r2SCAN+rVV10 run on hydroxylated m-HfO2(-111) with terminal and bridging OH coverages of 2.3 and 2.3 nm⁻², C atom (bonded to 2 C and Si) of intact adsorbed SiPh(OMe)3, θ = 0.76 nm⁻² finished: C-C bond distance = 1.40 Å, C–Si bond length = 1.86 Å, height relative to the topmost heavy atom of the surface before adsorption = 1.6 Å
PBE0-D3(BJ)//ωB97X-D3(BJ) run on the gas-phase ion-pair formation e⁻ + ReO2(OMe) → ReO(OMe)⁺ + O⁻ + e⁻ (remark: not checked against measurements) finished: thermochemical onset at 0 K = 13.39 eV
DFT (r2SCAN) run on Σ43 (335)[1-10] symmetric tilt grain boundary in fcc Ir finished: min. Ir-Ir interatomic distance, d_min = 2.59 Å
DFT (PBEsol) run on N:HfO2 (antipolar Pbca, N on 6.25% of anion sites, compensating V_O on 3.12% of O sites), Hf32O58N4 periodic cell, no epitaxial constraint, relaxed lattice (remark: not checked against measurements) finished: energy relative to the polar orthorhombic Pca2_1 phase = -1.6 meV per formula unit